First-principles data

SrRhSn (space group P4/nmm, No. 129), +3% strain along [110], no Poisson relaxation / DFT (PBEsol) / lowest zone-center optical phonon frequency (negative if imaginary) 71.27 cm-1
GeZr2S3Se3 (space group P3m1, No. 156), under biaxial strain of -1.5% in the (10-10) plane / rVV10 / lowest zone-center optical phonon frequency (negative if imaginary) 24.03 cm-1
In2Ti2O7 (space group C2/m, No. 12) / DFT (PBEsol) / lowest zone-center optical phonon frequency (negative if imaginary) 102.2 cm-1
FrCuS (space group Cmcm, No. 63) / DFT (PBEsol) / lowest zone-center optical phonon frequency (negative if imaginary) 26.27 cm-1 / average electronic part of the relative permittivity 4.550 / mean long-wavelength refractive index 2.133
TaNiCu4 (space group F-43m), on the lattice of TaPtCu4 / SevenNet-l3i5 (machine-learned potential) / lowest zone-center optical phonon frequency (negative if imaginary) 44.33 cm-1
Nb2Ti2GeSi (space group P4mm) / DFT (PBEsol) / lowest zone-center optical phonon frequency (negative if imaginary) 111.5 cm-1
CoAg5 (space group Cmmm, No. 65) / DFT (PBEsol) (remark: not the ground state) / lowest zone-center optical phonon frequency (negative if imaginary) 103.1 cm-1
CH2N4 (space group P1, No. 1) / DFT-LDA / lowest zone-center optical phonon frequency (negative if imaginary) 146.4 cm-1
Ag2HgCl2Br2 (space group C2, No. 5) / DFT (PBEsol) / lowest zone-center optical phonon frequency (negative if imaginary) 20.56 cm-1
Sn4SSe7 (space group P3m1, No. 156), keeping the Pt4SSe7 lattice / rVV10 / lowest zone-center optical phonon frequency (negative if imaginary) 33.72 cm-1
AuCu3Zn4 (space group P4/mmm, No. 123) / r2SCAN meta-GGA / lowest zone-center optical phonon frequency (negative if imaginary) 78.30 cm-1
Pt3Pd (space group I4/mmm, No. 139), under biaxial strain of -1.5% in the (001) plane / HSE06 hybrid DFT / lowest zone-center optical phonon frequency (negative if imaginary) 69.68 cm-1
NiZnGe (space group Imma, No. 74) / DFT (PBEsol) / lowest zone-center optical phonon frequency (negative if imaginary) -85.39 cm-1
Mg2CaBN3 (space group P63/mmc), -0.5% biaxial strain in the (0001) plane / DFT (PBEsol) / lowest zone-center optical phonon frequency (negative if imaginary) 44.69 cm-1
NiCu2 (space group P-3m1, No. 164), +0.75% strain applied along the [11-20] axis / DFT (PBEsol) / lowest zone-center optical phonon frequency (negative if imaginary) 109.1 cm-1
HfMoGe (space group Pnma, No. 62), under biaxial strain of -1% in the (010) plane / SevenNet-0 (machine-learned potential) / lowest zone-center optical phonon frequency (negative if imaginary) 61.13 cm-1